{"compound": "MgMn2Cl6", "space_group": "No. 12", "method": "HISS", "remark": "not the ground state; doubtful", "hole effective mass (harmonic mean over directions) [m_0]": 2.336}
{"compound": "RhCu2Al3", "space_group": "No. 123", "system": "Ge_Al defect (next to 6 Al, 4 Cu and 4 Rh), 1 in 12", "method": "vdW-DF-cx", "DOS within ~0.4 eV of E_F [states/eV per atom]": 0.341}